Computed values

Crystal; Functional; mh* (harmonic average over directions) [m_0]
tetragonal LiH2N; DFT-PBEsol; 4.031